DFT results

Task: estimate the HSEsol result for the (010) surface plane of orthorhombic CuSbTe (Pnma) (8.6 Å film) (remark: doubtful: it includes the strain energy of another functional's geometry).
Answer: E_surf 0.50 J/m^2

Task: estimate the MACE-MPA-0 (machine-learned potential) result for the (101) surface plane of tetragonal Nb₂Ni (I4/mcm) (11.4 Å film).
Answer: E_surf 2.23 J/m^2